{"formula": "polar orthorhombic (Pca21) ZrO2 with Ge on 3.12% of the cation sites and Sn on 3.12% of the cation sites", "case": "σ = 0, Zr30GeSnO64 SQS (one configuration), homogeneous P reversal through P4_2/nmc", "xc": "LDA", "remark": "the same calculation in r2SCAN+rVV10 missed its lab check; real films switch at far lower fields", "forward intrinsic coercive field (maximum-slope estimate from the switching path) [MV/cm]": 10.2, "backward intrinsic coercive field (maximum-slope estimate from the switching path) [MV/cm]": 9.3}
{"formula": "α-cristobalite SiO2(101) with 4.9 single silanols per nm²", "case": "reaction O-Al(iBu)2* + H → O-Al(iBu)* + isobutane (ligand's removal by a hydrogen atom; following O-H* + Al(iBu)3 → O-Al(iBu)2* + isobutane; the grafted Al is bonded to one O and one OH of the surface), 1.63 nm² cell", "xc": "transition-state theory on rev-vdW-DF2//r²SCAN+rVV10", "remark": "not checked against measurements; a lower path may exist", "common logarithm of the reaction rate in s⁻¹ per open site under 1 Torr of reactant gas at 100 °C": -2.5, "common logarithm of the reaction rate in s⁻¹ per open site under 1 Torr of reactant gas at 200 °C": -1.0, "common logarithm of the reaction rate in s⁻¹ per open site under 1 Torr of reactant gas at 300 °C": 0.0, "common logarithm of the reaction rate in s⁻¹ per open site under 1 Torr of reactant gas at 400 °C": 0.6, "log10 of the first-order rate constant in s⁻¹ for barrier crossing from the adsorbed state at 100 °C": 3.3}
{"formula": "the reaction CH3CH2OH* → CH3CH2O* + H* on Ru(0001) precovered with 1.3 cod per nm²", "case": "1.59 nm² cell, cod: 1,5-cyclooctadiene", "xc": "rev-vdW-DF2", "remark": "this method missed its lab check on clean surfaces' barriers", "intrinsic activation energy of the surface step, from the adsorbed reactant [eV]": 0.55, "reverse barrier referenced to the products adsorbed separately [eV]": 1.27}
{"formula": "transition state for the gas-phase ligand-exchange reaction WH2Cl3 + SiH4 → WH3Cl2 + SiH3Cl", "case": "reaction path with spin multiplicity 2", "xc": "ωB97X-D3(BJ)", "interatomic distance R(Si-Cl) of the incipient bond [angstrom]": 2.24, "Mayer bond order (MBO) of the Si–Cl bond being formed": 0.75}
{"formula": "the gas-phase protolysis ZrCl3F + HF → ZrCl2F2 + HCl", "xc": "ωB97X-D3(BJ)", "entropy of reaction at 298 K and 1 bar [J/(mol K)]": 6.7, "ZPE contribution to the enthalpy of reaction [kJ mol⁻¹]": -4.5}
{"formula": "MgO", "sg": "Fm-3m", "case": "Li on Mg's site next to a vacancy of O, charge 0, spin 1/2, about C4v symmetry, nucleus: Li with 5 O at 1.98 to 2.16 Å, part of the defect, 4.46 Å from the atom with the most spin", "xc": "PBEsol on HSE06 geometries", "a_iso(⁷Li) [MHz]": 7.14, "lithium-7 axial hyperfine parameter (A∥ − a_iso)/2 [MHz]": 1.72, "⁷Li quadrupolar coupling constant CQ [MHz]": -0.04, "net unpaired spin inside the atomic Voronoi polyhedron [electrons]": 0.077}
{"formula": "amorphous InZnO_x (In/Zn = 1/3)", "case": "O atom (bonded to 1 In and 3 Zn; to 1 In and 4 Zn without the defect; 3.40 Å from the defect) at an O vacancy with one H 3.7 Å away (charge -1; as H on metal; the missing O was bonded to 4 Zn; the metals nearest to the vacant site are Zn at 1.3 Å, Zn at 1.7 Å, Zn at 1.7 Å, Zn at 2.8 Å and In at 3.3 Å)", "xc": "r²SCAN", "remark": "such values missed their lab check; a learned potential made the glass; it may ionize in a larger cell; metals trap two of the electrons, and in HSE06 such forms are almost never as stable as charge +1; includes a lasting rearrangement of the glass", "¹⁷O quadrupolar coupling constant C_Q [MHz]": 5.22, "quadrupolar asymmetry parameter ηQ": 0.34}
{"formula": "hydroxylated α-Al2O3(0001), with 15.3 bridging OH per nm²", "case": "reaction O-H* + O-Si(OH)3* → (O)2Si(OH)2* + H2O (condensation; following O-H* + SiCl4 → O-SiCl3* + HCl and then O-SiCl3* + H2O → O-SiCl2(OH)* + HCl and then O-SiCl2(OH)* + H2O → O-SiCl(OH)2* + HCl and then O-SiCl(OH)2* + H2O → O-Si(OH)3* + HCl; the grafted Si is bonded to one O of the surface), 1.37 nm² cell", "xc": "HSE06-D3(BJ)//r²SCAN+rVV10", "remark": "not checked against measurements", "energy of the separated products relative to the initial state [eV]": 1.25, "energy of reaction to the separated products at the best site found [eV]": 0.95, "surface reaction energy before desorption of the gaseous product [eV]": 0.63, "energy required to desorb the gaseous product [eV]": 0.62}
{"formula": "P on Si's site with added H near the interface of Si3N4 on Si(001)", "case": "9.3 Å into the Si from interface 1", "xc": "HISS", "remark": "one site in one model; not checked against measurements", "energy required to remove the H atom to a free neutral atom at fixed defect charge +1 [eV]": 0.73}
{"formula": "Pca21 ZrO2 with Se replacing 3.12% of the anions", "case": "uniform switching with interconversion of polar and spacer layers, Zr32O62Se2 supercell, no external stress", "xc": "r²SCAN", "remark": "the same calculation in r2SCAN+rVV10 missed its lab check; real films switch at far lower fields", "forward intrinsic coercive field (maximum-slope estimate from the switching path) [MV/cm]": 11.8, "backward intrinsic coercive field (maximum-slope estimate from the switching path) [MV/cm]": 7.9}
{"formula": "cleavage of the Si–N bond of the silicon nitride cluster model Si(OH)3-NHSiH3 by H3PO4 in aqueous solution", "case": "with 2 extra explicit water molecules and 1 M etchant, via an associative route", "xc": "ωB97M-V/SMD//B3LYP-D4", "remark": "this method missed its lab check", "Gibbs free energy of association of the separated reactants into the reactant complex at 25 °C [kJ mol⁻¹]": 22.7, "relative Gibbs energy of TS1 (Si-O formation, 25 °C, separated reactants taken as zero) [kJ mol⁻¹]": 36.8, "free energy ΔG of the reaction intermediate referenced to infinitely separated reactants (adduct, 25 °C) [kJ mol⁻¹]": -0.7, "Gibbs free energy of TS2 (Si–N bond cleavage) relative to the separated reactants at 25 °C [kJ mol⁻¹]": 14.1, "G_rel of the product complex (25 °C, reference: infinitely separated reactants) [kJ mol⁻¹]": -37.4}
{"formula": "Pca2₁ Hf0.5Zr0.5O2 with 6.25% Y on cation sites and 3.12% Cl on anion sites", "case": "fully relaxed (zero stress), one Hf15Zr15Y2O62Cl2 SQS realization, single ferroelectric domain, Voigt axes 1 ∥ long lattice vector and 3 ∥ P counted from fluorite", "xc": "r²SCAN", "remark": "not checked against measurements", "piezoelectric tensor element e33 [C/m²]": -1.52, "piezoelectric tensor element e31 [C/m²]": -1.95, "piezoelectric tensor element e32 [C/m²]": -1.78, "piezoelectric tensor element e15 [C/m²]": -0.30, "piezoelectric tensor element e24 [C/m²]": 0.56}
{"formula": "amorphous In-Ga-Zn oxide (In:Ga:Zn = 1:3:6)", "case": "Zn atom (bonded to 4 O at 2.00 to 2.19 Å), defect-free, quenched sample 5", "xc": "HSE06 on r²SCAN geometries", "remark": "such values missed their lab check; a learned potential made the glass", "C_Q (e²qQ/h) of ⁶⁷Zn [MHz]": 19.3}
{"formula": "β-Si3N4(0001) surface with 6.0 NH2/nm² and 6.0 NH/nm²", "case": "reaction N-H* + NiCp2 → N-Ni(C5H5)* + CpH (first ligand exchange), periodic surface cell, 1.50 nm²", "xc": "r²SCAN+rVV10", "zero-point vibrational energy (ZPVE) correction to the barrier height, measured from the adsorbed state [eV]": -0.13, "ZPE contribution to the saddle-point energy relative to the separated reactants [eV]": -0.11, "zero-point vibrational energy (ZPVE) correction to the adsorption energy of the reactant before it reacts [eV]": 0.02}
{"formula": "cassiterite (SnO2)", "case": "iridium substituting for tin, total magnetization (μB): 1 for q = +2, 2 for q = +1", "xc": "HSE06 + one-dimensional multiphonon theory", "remark": "depends on where the coupling is taken; such values missed their lab check badly, and real capture can be far faster", "hole-capture cross section of the +1 charge state at 300 K, direct multiphonon process [cm²]": 1.3e-20, "hole-capture cross section of the +1 charge state at 150 K, direct multiphonon process [cm²]": 1e-21, "hole-capture cross section of the +1 charge state at 450 K, direct multiphonon process [cm²]": 4.5e-20, "nonradiative hole capture coefficient at 300 K, direct multiphonon emission, for a centre initially in charge state +1 [cm³/s]": 1.3e-13, "local Arrhenius activation energy of the cross-section for capturing a hole at charge +1, near 300 K [eV]": 0.09}
{"formula": "tetragonal (P42/nmc) ZrO2 with Al on 12.5% of the cation sites and compensating vacancies on 3.12% of the O sites", "case": "clamped to the polar phase's (111) plane at +2% biaxial strain, in its own lowest orientation, one quasi-random Zr28Al4O62 cell", "xc": "r²SCAN+rVV10", "remark": "not checked against measurements; the tetragonal cell is distorted, and is tetragonal only on average", "short lattice constant of the pseudocubic cell [angstrom]": 5.081, "median of the three pseudocubic lattice parameters [angstrom]": 5.105, "largest pseudocubic lattice parameter [angstrom]": 5.230}
{"formula": "monoclinic HfO2(001) hydroxylated to 7.6 bridging OH/nm²", "case": "reaction O-H* + O-GaMe2* → (O)2GaMe* + CH4 (later ligand exchange; following O-H* + GaMe3 → O-GaMe2* + CH4; the grafted Ga is bonded to two O of the surface), slab area 1.06 nm² per cell", "xc": "transition-state theory on r²SCAN+rVV10", "remark": "this method missed its lab check on barriers; may be largely strain", "decadic logarithm of the unimolecular rate constant in s⁻¹ for barrier crossing at 100 °C": -7.8, "decadic logarithm of the unimolecular rate constant in s⁻¹ for barrier crossing at 200 °C": -3.6, "decadic logarithm of the unimolecular rate constant in s⁻¹ for barrier crossing at 300 °C": -0.8, "decadic logarithm of the unimolecular rate constant in s⁻¹ for barrier crossing at 400 °C": 1.1}
{"formula": "amorphous 1:1:2 indium-gallium-zinc oxide", "case": "O atom (of those within 4 Å) whose 1s level changes most at an O vacancy (charge +2)", "xc": "r²SCAN ΔSCF", "remark": "not checked against measurements; a learned potential made the glass; without the cell's charged background, about 0.2 eV higher per unit of positive charge; some sites aren't minima in HSE06; most sites include a lasting rearrangement of the glass", "ΔEB(O 1s) relative to the O average in the defect-free film (mean of the 3 sites coordinated to 1 In, 1 Ga and 1 Zn) [eV]": 0.54}
{"formula": "Si dangling bond (backed by two C and one N) with B substituted for the Si, near the interface of nitrided SiO2 on 4H-SiC(11-20)", "case": "0.7 Å into the 4H-SiC from interface 2", "xc": "HSE", "remark": "one site in one model", "net spin polarization N↑ − N↓ in charge state +1 [μB]": 1, "nearest-neighbor distance of the B atom, to N, charge state +1 [angstrom]": 1.351, "IAO partial charge on B (charge state +1) [e]": 0.41, "Hirshfeld spin on the main spin-bearing atom, C, q = +1 [μB]": 0.60}
{"formula": "amorphous In-Ga oxide (In:Ga = 1:2)", "case": "In atom (bonded to 6 O at 2.08 to 2.39 Å), defect-free, quenched sample 6", "xc": "HSE06 on r²SCAN geometries", "remark": "such values missed their lab check, which had only other elements; a learned potential made the glass", "¹¹⁵In quadrupolar coupling constant C_Q [MHz]": 235}
{"formula": "bare Rh(111) facet", "case": "reaction SiMe3* → SiMe2* + Me* (further dissociation; following SiMe3(NMe2) → SiMe3* + NMe2*; the grafted Si is bonded to one Rh of the surface), periodic surface cell, 0.99 nm²", "xc": "rev-vdW-DF2//r²SCAN+rVV10", "remark": "not checked against measurements; its electronic state is in doubt; r2SCAN+rVV10's magnetism here may be an artefact", "energy of reaction [eV]": -0.11, "ΔE_rxn, product at the best site found [eV]": -0.21}
{"formula": "the reaction Co(iPr-amd)2* → Co(iPr-amd)* + iPr-amd* on Co/Si-terminated CoSi(100) precovered with 14.1 Si per nm²", "case": "1.56 nm² cell, iPr-amd: N,N'-diisopropylacetamidinate", "xc": "RPBE//rev-vdW-DF2", "remark": "the barrier may be far too high, as the path may not begin at the reactant's lowest pose; the path may rise further; only an estimate, as no saddle converged; may be bound too weakly, as this method favours another spin; the reactant is unbound in this method, so this means little", "intrinsic activation energy of the surface step, from the adsorbed reactant [eV]": 0.38}
{"formula": "cubic Y2O3", "sg": "Ia-3", "case": "Al on Y's site next to Hf on Y's site, charge +1, on the Y site with 6 O at 2.25 to 2.33 Å and the Y site with 6 O at 2.28 Å, atom: Hf with 6 O at 2.02 to 2.19 Å, part of the defect", "xc": "r²SCAN", "Hf Bader charge q (ground state) [e]": 2.61}
{"formula": "amorphous In-Zn oxide (In:Zn = 5:1)", "case": "In atom (bonded to 5 O; to 6 O without the defect; 2.71 Å from the defect) at an O vacancy with one H 3.7 Å away (charge -1; as H on metal; the missing O was bonded to 3 In; the metals nearest to the vacant site are In at 1.9 Å, In at 2.0 Å, In at 2.4 Å, In at 2.7 Å and Zn at 4.0 Å)", "xc": "r²SCAN", "remark": "such values missed their lab check, which had only other elements; a learned potential made the glass; the structure isn't a minimum in HSE06; it may ionize in a larger cell; metals trap two of the electrons, and in HSE06 such forms are almost never as stable as charge +1", "¹¹⁵In quadrupolar coupling constant C_Q [MHz]": 233, "quadrupolar asymmetry parameter ηQ": 0.48}